r²SCAN predicts that the (10-10) surface plane of hexagonal ZnPdPr (space group P-62m) (outermost layer Pr, subsurface Pd) has a surface formation energy of 1.26 J/m².

r²SCAN gives the (110) surface plane of L12 PdNi3 (space group Pm-3m) (outermost layer NiPd, subsurface 2 Ni) an E_vac − EF of 4.36 eV.